polar Pca2₁ Hf0.5Zr0.5O2 with cation-site La and anion-site F fractions of 12.5% and 6.25% respectively, zero stress, single Hf14Zr14La4O60F4 SQS, homogeneous polarization switching via the tetragonal phase; r²SCAN (remark: not checked against measurements; the tetragonal structure is distorted); transition-state energy for polarization switching, relative to the initial polar state: 44.1 meV per formula unit; reaction energy of polarization switching, E_final − E_initial, without dopant rearrangement: 29.1 meV per formula unit; spontaneous polarisation along c, taken as half the switched charge: 38.5 μC cm⁻²
polar orthorhombic (Pca21) Hf0.5Zr0.5O2 with Sc on 6.25% of the cation sites and compensating vacancies on 1.56% of the O sites, (001) layer under equibiaxial strain of +2%, one Hf15Zr15Sc2O63 special quasi-random cell, domain-wall-free switching with interchange of spacer and polar sublayers; r²SCAN (remark: not checked against measurements); transition-state energy for polarization switching, relative to the initial polar state: 12.0 meV per formula unit; reaction energy of polarization switching, E_final − E_initial, without dopant rearrangement: 4.9 meV per formula unit; spontaneous polarisation along c, taken as half the switched charge: 40.1 μC cm⁻²
wurtzite Al0.67Sc0.33N with Ga on 8.33% of the cation sites, (0001) film at -3% biaxial strain, one quasi-random Al28Sc16Ga4N48 cell, uniform polarization reversal through the layered hexagonal structure; PBEsol (remark: not checked against measurements); transition-state energy for polarization switching, relative to the initial polar state: 435.2 meV per formula unit; reaction energy of polarization switching, E_final − E_initial, without dopant rearrangement: 1.2 meV per formula unit
germanium-doped wurtzite Al0.67Sc0.33N (18.8% of the cation sites) with 6.25% compensating cation vacancies, zero external stress, single Al20Sc16Ge9N48 SQS cell, lowest-lying free (unconstrained) switching path found, 48-f.u. cell; PBEsol (remark: not checked against measurements); transition-state energy for polarization switching, relative to the initial polar state: 48.4 meV per formula unit